DFT results

a-HfO$_{2}$ between two TaN(001) contacts (4.8 extra O/nm²), Ta atom (bonded to 5 N at 1.90 to 2.42 Å; 1.9 Å from the defect's centre; in the electrode's outer plane) at an O vacancy (2.0 Å into the amorphous HfO2 from the electrode's outer plane) in a stack by r²SCAN ΔSCF (remark: atoms' shifts narrowly missed their lab check; one small model of the interface; the stack has a lower, rebuilt form; includes a wider rearrangement of the stack; atoms move off their sites) => Ta 4f BE shift vs. TaF$_{5}$(g) (solid from E$_{F}$, gas from E$_{vac}$) -11.69 eV, Ta 4f CLS vs. the average BE in the defect-free electrode interior 0.17 eV